Computed values

Compound, Symmetry, System, Method, Remark, Result
Ga4NP2As, Amm2, at 8 GPa, DFT (PBEsol), doubtful: the result may have an error that comes from the set-up or the analysis, average Ga-site bond length (first coordination sphere) 2.149 Å
hexagonal NbReSi (niobium rhenium silicide), P-62m, -, DFT (LDA), -, DOS within ~0.2 eV of EF 0.704 states/eV per atom
GaAlB2P4, Pmm2, -, rVV10, -, theoretical density 2.482 g/cm^3; average distance from each atom to its closest neighbor 1.971 Å; lattice parameter a 3.513 Å; length of lattice vector b 7.286 Å; c-axis lattice parameter 6.333 Å; average P-site bond length (first coordination sphere) 1.924 Å
high quartz (SiO2), -, -, PBE+D3, -, ΔE (vs. P3121 phase) 30.13 meV/atom